Calculated properties

HSE06 run on orthorhombic La₃Cr₂CmV₂O₁₂ (Pmm2, orthorhombic) finished: computed Eg^dir = 2.48 eV, computed Eg (with SOC) = 2.44 eV
r²SCAN run on Zr3Ni12Al (P4/mmm) finished: E_f = -0.42 eV per atom
r²SCAN run on trigonal strontium magnesium niobium oxide Sr₃MgNb₂O₉ (P3̄m1, trigonal) finished: me* (∥ ab) = 0.80 m_e, c-axis electron effective mass = 1.1 m_e
HSE06 run on tetragonal lithium mercury oxide Li₂HgO₂ (I4/mmm, tetragonal) finished: computed Eg^dir = 2.20 eV, computed Eg (with SOC) = 2.12 eV, computed SOC-corrected minimum direct gap = 2.16 eV
r²SCAN run on half-Heusler LiGaSi finished: NN Ga–Si separation = 2.52 angstrom, NN Li–Ga separation = 2.52 angstrom
r2SCAN+rVV10 run on rhombohedral cesium thorium uranium selenide Cs₃ThU₃Se₈ (R3̄m, rhombohedral) finished: Fermi-level DOS including spin-orbit effects = 0.09 per eV per atom
r²SCAN run on monoclinic NaYSiS₄ (P2₁, monoclinic) finished: NN Si–S separation = 2.09 angstrom, NN Y–S separation = 2.74 angstrom, NN Na–S separation = 2.89 angstrom
r²SCAN run on rhombohedral ScMg₈Pt₆ intermetallic (R3̄, rhombohedral) finished: bulk elastic modulus = 96 GPa
r2SCAN+rVV10 run on orthorhombic K₄CdBi₂ intermetallic (C222₁, orthorhombic) finished: mean Bader basin volume V_Bader of K = 26.6 Å3, mean Bader basin volume V_Bader of Cd = 44.3 Å3, mean Bader basin volume V_Bader of Bi = 69.8 Å3
r²SCAN run on monoclinic Pd₃AuBi intermetallic (P2₁/m, monoclinic) finished: C11 = 163 GPa, C12 = 116 GPa, C13 = 129 GPa, C22 = 208 GPa, C23 = 111 GPa, C33 = 175 GPa
r²SCAN run on tetragonal barium tin oxide Ba₄Sn₃O₁₀ (I4/mmm, tetragonal) finished: dE_g/dP = 79.1 meV/GPa, computed ∂Eg/∂(ln V) = -10.6 eV, computed volume deformation potential of the minimum direct band gap = -10.1 eV, hydrostatic bulk modulus = 133 GPa
r²SCAN run on Hf2CuZn16 (R3m) finished: PDOS(EF) of hafnium 5d orbitals per eV per atom of Hf = 0.81, PDOS(EF) of copper 3d orbitals per eV per atom of Cu = 0.049, PDOS(EF) of zinc 3d orbitals per eV per atom of Zn = 0.006